Simulation summary

Crystal  Space group  System  Method  Remark  Result
OH-terminated α-cristobalite SiO₂(101) with 4.9 single Si-OH groups per nm²  -  band of the Si-O stretch of OH bonded to Si (mixed with the motion of the slab's own bonds; bend of OH bonded to Si; the higher in wavenumber of 2 such; 2 modes per cell) at the reacting site after the step O-H* + SiMe2(NMe2)2 → O-SiMe2(NMe2)* + HNMe2, slab model with a cell area of 1.6 nm²  r²SCAN+rVV10  such values missed their lab check in r2SCAN+rVV10; the product may have lower forms  mean harmonic wavenumber weighted by IR intensity 969 cm⁻¹
β-Si₃N₄(0001) with NH₂ and NH coverages of 6.0 and 6.0 nm⁻²  -  band of the N-H stretch of weakly hydrogen-bonded NH bonded to two Si (one mode per cell) at the reacting site after the step N-H* + HfCl4 → N-HfCl3* + HCl, slab model with a cell area of 1.5 nm²  rev-vdW-DF2  such values missed their lab check in r2SCAN+rVV10; the product may have lower forms  wave number (harmonic) 3389 cm⁻¹
silicon (001) (clean, 2x1 reconstruction)  -  band of the rock of AsH2 bonded to Si (one mode per cell) at the reacting site after the step AsH3(g) → AsH2* + H* (at the two atoms of one dimer (bare Si and bare C)), slab model with a cell area of 2.4 nm²  r²SCAN+rVV10  the product may have lower forms  wave number (harmonic) 629 cm⁻¹
a-HfO₂ (6.7 OH/nm²)  -  band of the O-H stretch of hydrogen-bonded OH bonded to two Hf (the higher in wavenumber of 2 such; one mode per cell) at the reacting site after the step O-H* + MoO2Cl2 → O-MoO2Cl* + HCl, slab model with a cell area of 1.2 nm²  PBEsol  such values missed their lab check in r2SCAN+rVV10; one small patch, and a learned potential made the glass; the product may have lower forms  wave number (harmonic) 3380 cm⁻¹
AlN(10-10), with one NH2 on each top Al and one H on each top N  -  band of the symmetric N-H stretch of weakly hydrogen-bonded NH2 bonded to Hf (one mode per cell) at the reacting site before the step N-H* + N-Hf(NH2)3* → (N)2Hf(NH2)2* + NH3 (earlier: HfCl4 binds at N-H and loses Cl as HCl, then NH3 replaces the grafted group's Cl with NH2, releasing HCl (three times)), 0.9 nm² cell  rev-vdW-DF2  -  wave number (harmonic) 3349 cm⁻¹
HfSiO₄  I4₁/amd, no. 141  F–Y defect pair (F_O–Y_Hf), charge 0, Cs symmetry, local vibrational mode: the only one, mainly a stretch of Si-F, in a phonon gap  RPBE at r²SCAN's lattice  its lab check passed, but had no case like this  wave number within the harmonic approximation 746 cm⁻¹
Ge(100)-(2×1), with one SH and one H on each dimer, and every SH on the same side of the row  -  band of the Mo-O stretch of O bonded to Mo (the lower in wavenumber of 2 such; one mode per cell) at the reacting site after the step S-H* + MoO2Cl2 → S-MoO2Cl* + HCl, 1.3 nm² cell  r²SCAN+rVV10  the product may have lower forms  wave number (harmonic) 932 cm⁻¹; harmonic vibrational frequency upon H-to-D isotopic substitution 932 cm⁻¹
molybdenite (MoS₂)  P6₃/mmc, no. 194  N–vacancy defect pair (N_S–v_S), 2H polytype, at the measured lattice, charge -1, C3v symmetry, local vibrational mode: the 2nd highest of 2  HSE06  may lie within the host's longitudinal optical band  wave number within the harmonic approximation 498 cm⁻¹
GaN  -  Li–Mn defect pair (Li_Ga–Mn_Ga), charge 0, Cs symmetry, local vibrational mode: the 3rd highest of 7, mostly of atoms other than the defect's Li, in a phonon gap  r²SCAN  its lab check passed, but had no case like this  wave number within the harmonic approximation 493 cm⁻¹; ω_harm (⁶Li substituted for ⁷Li at the defect Li) 495 cm⁻¹
cubic Y₂O₃  Ia3̄, no. 206  Si–vacancy defect pair (Si_Y–v_O), charge -1, C1 symmetry, local vibrational mode: the highest of 2, an asymmetric O-Si-O stretch  r²SCAN  its lab check passed, but had no case like this  wave number within the harmonic approximation 713 cm⁻¹; ω_harm (defect ²⁸Si → ³⁰Si) 705 cm⁻¹
bare Ru(0001) surface  -  band of the scissor of CH2 bonded to three Ru (one mode per cell) at the reacting site after the step Me* → CH2* + H* (earlier: Me is adsorbed alone), slab model with a cell area of 1.0 nm²  rev-vdW-DF2  such values missed their lab check in r2SCAN+rVV10; the product may have lower forms  wave number (harmonic) 1516 cm⁻¹
zinc-blende ZnS(110) slab bearing two intact H₂S, one SH and one H for every three surface Zn atoms  -  band of the rock of CH3 bonded to Si (the highest in wavenumber of 3 such; 3 modes per cell) at the reacting site after the step S-H* + SiMe3(NMe2) → S-SiMe3* + HNMe2, slab model with a cell area of 1.2 nm²  rev-vdW-DF2  the product may have lower forms  mean harmonic wavenumber weighted by IR intensity 842 cm⁻¹
bare Mo(110)  -  band of the C-H stretch of CH3 bonded to Mo and Si (the 2nd highest in wavenumber of 3 such; one mode per cell) at the reacting site before the step F* + SiMe3* → SiMe3F (earlier: SiMe3F dissociates at its bond to F), 1.1 nm² cell  PBEsol  such values missed their lab check in r2SCAN+rVV10  wave number (harmonic) 2516 cm⁻¹
bare W(110) surface  -  band of the Mo-Cl stretch of Cl bonded to Mo (one mode per cell) at the reacting site before the step MoO2Cl* → MoO2* + Cl* (earlier: MoO2Cl2 dissociates at its bond to Cl), slab model with a cell area of 1.1 nm²  r²SCAN+rVV10  such values missed their lab check in r2SCAN+rVV10; other bonds also changed, which the equation doesn't show  wave number (harmonic) 376 cm⁻¹
InP  -  O–H defect pair (O_P–Hᵢ), charge +2, Cs symmetry, local vibrational mode: the 2nd highest of 5, a bend or wag of H across its bond to O  r²SCAN  the structure may be metastable in r2SCAN  wave number within the harmonic approximation 921 cm⁻¹; harmonic vibrational frequency (64-site supercell, single k-point) 934 cm⁻¹; wavenumber ν̃ in the harmonic approximation for ²H on the defect's H site 664 cm⁻¹; ¹⁸O-labelled mode wavenumber in the harmonic approximation (label replacing the ¹⁶O of the defect) 920 cm⁻¹
bare Cu(111)  -  band of the symmetric Si-C stretch of CH3 bonded to Si (one mode per cell) at the reacting site after the step SiMe3(NMe2) → SiMe3* + NMe2*, 0.9 nm² cell  PBEsol  such values missed their lab check in r2SCAN+rVV10; the product may have lower forms  wave number (harmonic) 601 cm⁻¹
a-InGaZnO₄ (6.9 OH/nm²)  -  band of the Al-O stretch of OH bonded to Al (mixed with the skeletal bend at Ga bonded to five O; the lower in wavenumber of 2 such; one mode per cell) at the reacting site after the step O-AlMe(OiPr)* + H2O → O-Al(OH)(OiPr)* + CH4 (earlier: AlMe2(OiPr) monomer binds at O-H and loses Me as CH4), slab model with a cell area of 1.2 nm²  rev-vdW-DF2  such values missed their lab check in r2SCAN+rVV10; one small patch, and a learned potential made the glass; the product may have lower forms  wave number (harmonic) 763 cm⁻¹
MgO  Fm-3m  B on Mg's site next to Ti on Mg's site, charge +3, Cs symmetry, local vibrational mode: the 3rd highest of 4, mostly of atoms other than the defect's B  PBEsol at r²SCAN's lattice  its lab check passed, but had no case like this  wave number within the harmonic approximation 845 cm⁻¹
4H-SiC  -  C–C defect pair (C_Si–C_Si), 4H polytype, charge +1, C1 symmetry, local vibrational mode: the 2nd highest of 5  r²SCAN  may lie within the host's longitudinal optical band  wave number within the harmonic approximation 989 cm⁻¹; ω_harm (both defect ¹²C → ¹³C) 970 cm⁻¹
bixbyite In₂O₃  Ia3̄, no. 206  Si–O defect pair (Si_In–Oᵢ), charge +2, C1 symmetry, local vibrational mode: the highest of 5, mainly a stretch of O-O  PBEsol at r²SCAN's lattice  its lab check passed, but had no case like this  wave number within the harmonic approximation 967 cm⁻¹
hydroxyl-terminated α-Al₂O₃(0001) (15.3 μ-OH/nm²)  -  band of the bend of OH bonded to two Al (the highest in wavenumber of 3 such; one mode per cell) at the reacting site after the step O-H* + O-Hf(OH)3* → (O)2Hf(OH)2* + H2O (earlier: HfCl4 binds at O-H and loses Cl as HCl, then H2O replaces the grafted group's Cl with OH, releasing HCl (three times)), slab model with a cell area of 1.4 nm²  rev-vdW-DF2  such values missed their lab check in r2SCAN+rVV10; the product may have lower forms  wave number (harmonic) 994 cm⁻¹
C  Fd3̄m, no. 227  Si–C defect pair (Si_C–Cᵢ), charge +1, C1 but nearly Cs symmetry, local vibrational mode: the highest of 3, mainly a stretch of C-C  RPBE at r²SCAN's lattice  -  wave number within the harmonic approximation 1876 cm⁻¹
bare Al(111) surface  -  band of the symmetric Ru-C stretch of CH bonded to two C and Ru (one mode per cell) at the reacting site after the step RuCp2 → Ru(C5H5)* + C5H5*, slab model with a cell area of 1.1 nm²  PBEsol  such values missed their lab check in r2SCAN+rVV10; the product may have lower forms  wave number (harmonic) 328 cm⁻¹